{"formula": "fcc Rh(100) under a thin melt-quenched TaN layer", "case": "layer of 43 atoms per nm², mean of 2 samples, 116 Å² surface cell", "xc": "r²SCAN", "remark": "a learned potential made the layer", "mean length of the Rh–Ta bonds joining the added atoms to the substrate [Å]": 2.80}
{"formula": "Ta-capped fcc Rh(100) (thin cap, melt-quenched)", "case": "layer atom density 26 per nm², sample mean (N = 2), simulation cell area 116 Å²", "xc": "r²SCAN", "remark": "a learned potential made the layer", "mean length of the Rh–Ta bonds joining the added atoms to the substrate [Å]": 2.80}